{"formula": "Al4P2S3", "sg": "P-6m2", "case": "(11-20) surface, 11.3 Å film", "xc": "vdW-DF-cx", "remark": "doubtful: it includes the strain energy of another functional's geometry", "surface formation energy [J/m^2]": 0.95}
{"formula": "metallic silver", "case": "slab cut parallel to the (0001) plane, thickness ~14 Å, In replacing the outermost Ag atoms", "xc": "vdW-DF-C09", "WF [eV]": 3.80}
{"formula": "Ta2Si3C5", "sg": "Cm", "case": "As substituting for C (site 2 of 5), 1 in 15", "xc": "PW91", "N(E) within ~0.4 eV of E_F [states/eV per atom]": 0.233}
{"formula": "rhombohedral scandium orthoaluminate", "sg": "R3c", "xc": "rigid-ion Morse (force field)", "remark": "without LO-TO splitting", "highest optical phonon frequency at Γ [cm^-1]": 827}
{"formula": "tetragonal AlIn", "sg": "P4/mmm", "xc": "DFT-LDA", "N(E) within ~0.2 eV of E_F [states/eV per atom]": 0.430, "Fermi-surface average of v_F [10⁵ m/s]": 14.50}
{"formula": "orthorhombic NbRu₃Al₂", "sg": "Cmmm", "xc": "PET-OMat-S (machine-learned potential)", "lowest optical-branch frequency at the BZ center (negative for an imaginary mode) [cm^-1]": 132.2}
{"formula": "ZnCo₃Br₈", "case": "2D sheet", "xc": "PET-OMat-S (machine-learned potential)", "remark": "doubtful: the cell and its end members may not have kept one structure", "enthalpy of mixing from the two-dimensional end members CoBr₂ and ZnBr₂ of the same structure type [meV/atom]": -0.070}
{"formula": "rhombohedral ZnSiCS", "sg": "R3m", "case": "2D sheet, 1 monolayer", "xc": "PBE+D3(BJ)", "ΔH_f [eV/atom]": 0.33}
{"formula": "CuPt-ordered GaAlAs₂", "sg": "R3m", "case": "neutral As antisite on the Ga site, 28-site supercell, all Δμ = 0 relative to the elemental phases", "xc": "PBE+D3", "remark": "doubtful: it includes the strain energy of another functional's geometry", "formation enthalpy [eV]": 1.79}
{"formula": "L21 MnFe₂Al", "case": "neutral Fe antisite on the Mn site, 32-site supercell, all Δμ = 0 relative to the elemental phases", "xc": "DFT (PBE)", "formation enthalpy [eV]": 0.32}
{"formula": "MnP-type NiSi", "sg": "Pnma", "case": "(100) surface, 7.8 Å film", "xc": "DFT (PBEsol)", "calculated VBM–CBM gap [eV]": 0.00, "measured": "bulk NiSi (Pnma): band gap = 0 eV (metallic, no gap)"}
{"formula": "orthorhombic barium selenate", "sg": "Pnma", "case": "(100) slab, 13.7 Å thick", "xc": "LAK", "calculated VBM–CBM gap [eV]": 4.23}